DFT results

## Mg2SeS [P4/mmm]
DFT (PBE) results
volume: 19.4 Å³ per atom

## Li9Si4 [P63/mmc]
DFT (PBE) results
volume: 15.1 Å³ per atom

## monoclinic HfTiN2Br2 [P21/m, monoclinic]
SevenNet-0+D3(BJ) (machine-learned potential) results
volume: 19.3 Å³ per atom

## W3MoSi8 [Cmmm]
r2SCAN meta-GGA results
volume: 13.4 Å³ per atom